compound	symmetry	case	theory	remark	result	experiment
AgCu3Nb2	R-3m, no. 166	-	PET-OMat-S (machine-learned potential)	-	lowest zone-centre optic mode frequency (negative when imaginary) 80.24 1/cm	-
Ga2InAs3	P3m1, no. 156	+1.6% biaxial strain in the (10-10) plane, other dimensions held	PET-MAD-S 1.6+D3(BJ) (machine-learned potential)	-	lowest zone-centre optic mode frequency (negative when imaginary) 47.69 1/cm	-
K4ClBr3	Cmmm	-	PET-MAD-S 1.6 (machine-learned potential)	-	lowest zone-centre optic mode frequency (negative when imaginary) -50.60 1/cm	-
Mn2PtNi	Pmmm	+1.5% biaxial strain in the (001) plane	LDA	doubtful	lowest zone-centre optic mode frequency (negative when imaginary) 111.9 1/cm	-
As5P3O12	P1	-	SevenNet-0+D3(BJ) (machine-learned potential)	doubtful: it relaxed to a cell whose proportions differ from the given one's by over 8%	lowest zone-centre optic mode frequency (negative when imaginary) 16.70 1/cm	-
InGa2N3	I4/mmm, no. 139	-	PET-OMat-S (machine-learned potential)	-	lowest zone-centre optic mode frequency (negative when imaginary) -155.9 1/cm	-
SiGe	P3m1, no. 156	+0.8% biaxial strain in the (0001) plane	PBE	-	lowest zone-centre optic mode frequency (negative when imaginary) 55.56 1/cm	-
GeZrO4	Cmmm	+2% uniaxial strain along [010], other dimensions held	PBEsol	-	lowest zone-centre optic mode frequency (negative when imaginary) 133.8 1/cm; direction-averaged optical dielectric constant 4.967; zero-frequency electronic refractive index (directional average) 2.229	-
GaInN2	P-4m2, no. 115	+1% biaxial strain in the (001) plane	GFN1-xTB (tight binding)	-	lowest zone-centre optic mode frequency (negative when imaginary) 103.6 1/cm	-
trigonal Te	P3121	+2.4% biaxial strain in the (0001) plane, other dimensions held	r2SCAN+D3(BJ)-ATM	-	lowest zone-centre optic mode frequency (negative when imaginary) 81.33 1/cm	-
B1 ZnO	-	-0.5% biaxial strain in the (001) plane	rigid-ion Morse (force field)	-	lowest zone-centre optic mode frequency (negative when imaginary) 315.2 1/cm	-
NaHF2	R-3m, no. 166	-	r2SCAN	-	lowest zone-centre optic mode frequency (negative when imaginary) 160.9 1/cm; direction-averaged optical dielectric constant 1.693; zero-frequency electronic refractive index (directional average) 1.301; signed birefringence (nε − nω) 0.072	refractive index 1.26 (at 589 nm, middle principal value)